Simulation summary

At the r²SCAN ΔSCF level, the beryllium-vacancy pair (Be_Ga–Va_O) in beta-Ga2O3 (C2/m) (charge -1, on the O site with 3 Ga at 1.84 to 1.94 Å and the Ga site with 6 O at 1.94 to 2.07 Å, atom: Be with 3 O at 1.58 to 1.61 Å, part of the defect) (remark: such values missed their lab check, which had only other elements) shows a Be 1s core-level shift with respect to Be_Ga in the -1 charge state of 0.61 eV.